DFT results

r2SCAN predicts that an O atom (of a hydroxyl; neighbours Ga at 1.95 Å (which has 4 O), In at 2.24 Å (6 O), In at 2.57 Å (5 O); H at 0.969 Å; 0.97 Å from the defect) at interstitial H (charge +1; as a hydroxyl; nearest metals Ga at 2.5 Å, In at 2.6 Å, In at 2.8 Å, Zn at 2.8 Å and Ga at 2.8 Å) in amorphous InGaZnO4 (remark: not checked against measurements; a learned potential made the glass; without the cell's charged background, about 0.2 eV higher per unit of positive charge; with the core hole its sign may differ) has an O 1s BE shift (initial state only) vs. mean O BE of the defect-free film of 1.24 eV and a defect-induced initial-state shift in the O 1s binding energy of the same atom of 1.73 eV.